Calculated properties

Within a mean-field microkinetic model on rev-vdW-DF2 (worse than guessing on published processes), Ru thermal ALD on Ru(0001) with Ru(chd)(CO)3 as the precursor and NH3 as the co-reactant (doses: 10 Pa for 2 s then 100 Pa for 10 s, with 5 s purges, chd: 1,3-cyclohexadiene) (remark: this model missed its lab check; the model has no sink for the precursor's carbon, so any that stays limits growth; by-products leave only because the model's crowding weakens their binding; unlimited, CVD-like growth from an endless supply of gas, with solid C favoured) is found to have a net Ru growth per cycle (100 °C) of 0.86 atoms/nm², a net Ru growth per cycle (200 °C) of 960 atoms/nm², a net Ru growth per cycle (300 °C) of 44000 atoms/nm² and a net Ru growth per cycle (400 °C) of 120000 atoms/nm².
thermal ALD of RuSi on Ru/Si-terminated CsCl-type RuSi(110) from Ru(C6H6)(chd), then SiH2Cl2 (doses: 10 Pa for 2 s then 100 Pa for 10 s, with 5 s purges, chd: 1,3-cyclohexadiene) was studied in a mean-field microkinetic model on RPBE//rev-vdW-DF2 (worse than guessing on published processes) (remark: this model missed its lab check; growth from the precursor alone may be false; the model has no sink for the precursor's carbon, so any that stays limits growth; some by-products' volatility is assumed; no growth of RuSi; that may be false, as this functional puts deposition too far uphill), where its net Ru growth per cycle (400 °C) equals 0.00 atoms/nm² and its net Si growth per cycle (400 °C) equals 0.00 atoms/nm².